Simulation summary

formula  symmetry  case  functional  remark  result
Ga$_4$AsSb$_3$  I-42m, #121  tin substitutional on arsenic, substituted fraction x = 1/4  r2SCAN  -  lattice parameter a 6.032 Å; c-axis lattice parameter 12.14 Å; ⟨d⟩ from the doped site to its 4 NNs 2.606 Å; volume change per atom 1.455 %
NbV$_2$W$_9$  Immm, #71  -  HSEsol  doubtful: the average over energy may be far from the value at the Fermi level itself, and can even change the other way  N(E) within ~0.4 eV of E$_F$ 0.342 states/eV per atom
Y3Ru3Zn8  C2/m  neutral Ru interstitial, 28-atom cell  r2SCAN  -  N(E) within ~0.4 eV of E$_F$ 0.558 states/eV per atom
Ru$_3$RhAl$_4$  P4/mmm, #123  -  PBEsol  -  bulk modulus 218 GPa
Sc$_3$SiC  Pm-3m, #221  neutral oxygen interstitial defect, supercell of 40 atoms  HSE06  doubtful: the cells may differ in a second way, such as a distortion that only some of them made, so their differences needn't come from the stated change  N(E) within ~0.4 eV of E$_F$ 0.401 states/eV per atom
Ba$_3$Rh$_7$B$_2$  C2/m, #12  neutral barium vacancy (20-fold site), 36-atom simulation cell, with respect to the elemental phases  HSE06  doubtful: it includes the strain energy of another functional's geometry  formation enthalpy 2.48 eV
Ga$_4$NPAs$_2$  P-4m2, #115  -  evGW0@r²SCAN  -  theoretical maximum gap around the Fermi energy 0.621 eV; theoretical energy gap between occupied and unoccupied states 0.621 eV
RuCo$_2$Ni$_2$RhAl$_6$  Pmm2, #25  -  SCAN  -  theoretical bandgap energy 0.00 eV
YCu$_3$O$_4$  Pm-3n, #223  neutral oxygen interstitial, 32-atom simulation cell, with respect to the elemental phases  r2SCAN  -  formation enthalpy 1.30 eV
Ba2SrB2O6  C2/m  (100) surface, 8.5 Å film  WC  doubtful: it includes the strain energy of another functional's geometry  specific surface energy 0.77 J/m²
BiAlTe$_3$  P2$_1$/m, #11  (010) surface, t$_{film}$ = 4.1 Å  r2SCAN  doubtful: it includes the strain energy of another functional's geometry  specific surface energy 0.16 J/m²
BaSrZnAl  R3m, #160  (11-20) surface, t$_{film}$ = 6.7 Å  HSE06  -  vacuum work function 2.87 eV
Ga$_3$Al$_3$P$_4$As$_2$  Cm, #8  neutral gallium vacancy (site 3 of 3), 36-atom simulation cell, with respect to the elemental phases  r²SCAN+D3(BJ)-ATM  doubtful: it includes the strain energy of another functional's geometry  formation enthalpy 4.45 eV
KLi$_2$As  R-3m, #166  -  rev-vdW-DF2  -  direction-averaged hole mass m$_h$ (harmonic mean) 0.302 m₀
Ta$_2$W$_9$Mo  -  (10-10) slab, ≈8-Å-thick layer, film plane {211} in the underlying cubic frame, outermost W exchanged for Nb  HSE06  -  vacuum work function 3.61 eV
Hf$_2$FeCu  P4/mmm, #123  (110) surface, t$_{film}$ = 8.8 Å  HSE06  doubtful: it includes the strain energy of another functional's geometry  specific surface energy 1.86 J/m²
Nb2AgF12  P-1  -  r²SCAN+D3(BJ)  -  E$_f$ -2.91 eV per atom
TaNiSi  R-3m  (11-20) surface, 7.7 Å film  LDA  -  theoretical bandgap energy 0.00 eV
ZrGe$_3$  Cmcm, #63  (001) surface, t$_{film}$ = 9.6 Å  PBEsol  -  vacuum work function 4.28 eV
Tb2CoGa8  P4/mmm  -  PBEsol+DMFT  not the ground state  largest screened d-shell local moment in the paramagnetic phase 0.080 μB; largest unscreened (instantaneous) d-shell local moment 1.353 μB
MgPb$_3$S$_4$  R-3m, #166  (11-20) surface, t$_{film}$ = 6.1 Å  HISS  -  theoretical minimum direct band gap 1.040 eV
Fe4Pt  I4/m  -  HISS  -  N(E) within ~0.2 eV of E$_F$ 0.383 states/eV per atom; spin polarization P close to the Fermi level -51.83 %; largest local spin magnetic moment μ$_{spin}$ 3.144 μB
Cr$_2$AuSe$_4$  Fd-3m, #227  -  MACE-MPA-0 (machine-learned potential)  -  E$_f$ -0.39 eV per atom
CaAg$_2$Ge$_2$  I4/mmm, #139  (100) surface, t$_{film}$ = 6.4 Å  r2SCAN  -  vacuum work function 4.01 eV